Cd2PbZnSTe3 (Amm2), on the lattice of Cd2HgZnSTe3; r2SCAN; density of states within about 0.2 eV of the Fermi level 0.236 states/eV per atom
Pb2Ge3C (Cm), under an applied pressure of 4 GPa; r2SCAN+rVV10+SOC; volume 22.3 Å³ per atom
PbZn3S4 (P-43m); HSE06; lattice constant a 5.723 Å; density 4.710 g/cm³; mean distance to the nearest neighbour 2.444 Å
HfVC (Fmmm); r2SCAN; electron-phonon coupling constant λ 0.712; electrons' mean free path at 300 K 2.795 nm
RbLiZnF6 (P312), -1.5% strain applied along the [0001] axis; HSE06; density of states within about 0.2 eV of the Fermi level 0.858 states/eV per atom
nickel perrhenate (NiRe2O8) (P-3m1), +1% equibiaxial strain in (0001); r2SCAN+rVV10; strain normal to the (0001) plane -2.078 %
ScNi2P2 (P-3m1); WC; density of states within about 0.2 eV of the Fermi level 0.804 states/eV per atom
RhAl7 (P4/mmm); r2SCAN+SOC; volume 15.1 Å³ per atom
sodium yttrium sulfide (NaYS2) (P-3m1); HSE06; calculated smallest direct gap 4.045 eV
VNb5N3 (Cm); r2SCAN; mean distance from the V site to its 3 nearest neighbours 2.057 Å
SrCaMgSe3 (C2/c); PBEsol; bulk modulus 52 GPa
PtTiCuAl3 (Pmm2); PET-OMAD-S (machine-learned potential); shear modulus (Hill average) 33.56 GPa; Young's modulus (Hill average) 91.50 GPa; Poisson's ratio (Hill average) 0.363; longitudinal speed of sound in a polycrystal 4.939 km/s; transverse speed of sound in a polycrystal 2.289 km/s; elastic Debye temperature 300.1 K
Hg3S2Se (Immm), constrained to the Cd3S2Se lattice; WC; calculated band gap 0.00 eV
W4TiC5 (Amm2); AM05; calculated band gap 0.00 eV
Ga4PAs2Sb (I-4); LC-ωPBE; calculated smallest direct gap 5.661 eV; shear modulus (Hill average) 56.04 GPa; Young's modulus (Hill average) 139.2 GPa; elastic constant C11 142.8 GPa; elastic constant C12 63.26 GPa; elastic constant C13 63.70 GPa
TiSi3C4 (P-4m2); PBEsol (remark: doubtful); mean electronic relative permittivity 9.895; long-wavelength refractive index (mean over directions) 3.146